DFT results

* triclinic Pt₂Ta₂HfS₁₀ (space group P-1, triclinic): HSE06+D3(BJ) density of electronic states g(E) within roughly 0.4 eV on either side of the Fermi level 0.234 states/eV per atom
* tetragonal PdRh₅Se₈ (space group I-4m2, tetragonal), neutral Se_Rh center (4-fold site), pure-element reservoirs, 28-atom supercell: PET-OMAD-S (machine-learned potential) formation energy 1.37 eV
* tetragonal ZnAu₃Y₄ (space group P4/mmm, tetragonal): WC density of electronic states g(E) within roughly 0.4 eV on either side of the Fermi level 0.737 states/eV per atom
* tetragonal NbTaTi₁₀Sb₄ (space group I-42m, tetragonal): LDA density of electronic states g(E) within roughly 0.4 eV on either side of the Fermi level 1.405 states/eV per atom
* Ta2CoAl3 (space group P63/mmc), neutral O interstitial, 36-atom cell, from the pure elements: r²SCAN formation energy -1.59 eV
* monoclinic VCsP₂S₇ (space group C2, monoclinic), neutral Vac_S center (site 4 of 4), pure-element reservoirs, 33-atom supercell: r²SCAN+D3(BJ) (remark: doubtful: it includes the strain energy of another functional's geometry) formation energy 1.57 eV
* YPd2Sb (space group P63/mmc), neutral B interstitial, 32-atom cell, from the pure elements: vdW-DF-cx (remark: doubtful: it includes the strain energy of another functional's geometry) formation energy 1.31 eV
* rhombohedral AuSrO₂ (space group R-3m, rhombohedral): WC density of electronic states g(E) within roughly 0.4 eV on either side of the Fermi level 1.092 states/eV per atom